Computed values

Compound, Symmetry, System, Functional, Result
orthorhombic SrSnS2 (100), "Pmn21, no. 31", t_film = 10.4 Å, r2SCAN, conduction band minimum below the vacuum level 3.15 eV
tetragonal MoFe4, "I4/m, no. 87", "neutral Fe-on-Mo antisite defect (Fe_Mo), 25-atom supercell, Mo-rich conditions", PET-OMat-S (machine-learned potential), defect formation enthalpy ΔHf -0.24 eV
tetragonal TaRuO4 (100), "I41md, no. 109", t_film = 10.2 Å, r2SCAN+rVV10, magnetic moment 0.17 Bohr magnetons per atom
orthorhombic Ta3WRu2 (001), "Imma, no. 74", t_film = 13.4 Å, HSE06, density of states N(E) averaged over approximately EF ± 0.2 eV 0.386 states/eV per atom